DFT results

When Y2Lu5GaN8 in P4/mmm is calculated with r2SCAN meta-GGA, the electron effective mass is 0.21 m0. When In2CrO6 (indium chromium oxide) in #162 (+3% [0001] uniaxial strain) is calculated with MACE-MPA-0+D3(BJ) (machine-learned potential), the volume per atom is 12 Å³/atom.